Computed values

Compound	System	Method	Remark	Result
ZrO2(-111) (monoclinic, hydroxylated, bridging OH at 4.5 nm⁻²)	Si atom (bonded to H and 3 Cl, and to 2 O of the surface) of intact adsorbed SiHCl3, θ = 0.75 nm⁻²	HSE06 ΔSCF on r2SCAN+rVV10 geometries	not checked against measurements; at best metastable, as a reacted form is lower; a bond of the surface opens	Si 2p3/2 binding energy shift vs. gaseous SiHCl3 (reference Si bonded to H and 3 Cl) -2.65 eV
bare (0001) face of beta-Si3N4	Si atom (in C5H16NSi2; bonded to N and 2 C, and to N of the surface) of reacted SiMe3(NHSiMe3) (split into C5H16NSi2 (on N and Si) and CH3 (on Si)), θ = 0.67 nm⁻²	HSE06 ΔSCF on r2SCAN+rVV10 geometries	not checked against measurements; the surface is metastable, as it has a lower form; other products may be lower	Si 2p3/2 core-level shift with respect to Si with N and 3 C neighbors in free SiMe3(NHSiMe3) 1.18 eV